DFT results

r2SCAN meta-GGA predicts that NaGaTe2 (Cmc21, orthorhombic) has a piezoelectric d coefficient for hydrostatic loading of 5.9 pC/N, an algebraically smallest principal piezoelectric strain constant under a polar-axis field of -9.2 pC/N, a maximum shear piezoelectric coefficient of 22.4 pC/N and a maximum thickness-shear mode (TSM) coupling k² of 5.1 %.
r2SCAN meta-GGA gives LiMgScWN4 (Pc, monoclinic) a piezoelectric d coefficient for hydrostatic loading of 16.6 pC/N, a maximum shear piezoelectric coefficient of 36.7 pC/N, a maximum thickness-shear mode (TSM) coupling k² of 28.6 % and a clamped-film sensing figure of merit of 12.0 GV/m.
r2SCAN meta-GGA gives NaMg2AlSe4 (Pmn21, orthorhombic) a piezoelectric d coefficient for hydrostatic loading of 1.6 pC/N, an algebraically smallest principal piezoelectric strain constant under a polar-axis field of -9.0 pC/N, a maximum shear piezoelectric coefficient of 18.7 pC/N and a maximum thickness-shear mode (TSM) coupling k² of 8.4 %.